With r2SCAN, we obtain for the (101) surface of CaAu3Si (P4/nmm) a surface formation energy of 0.8 J/m².
Calculations on β-molybdenum digermanide (No. 139) with PBEsol+DMFT at 600 K with a fixed double counting yield a spectral weight on magnetic ions normalised to the total at the poorer edge of the DMFT energy gap, assigned 0 if there is no gap or a broad band sets it of 0.00 %.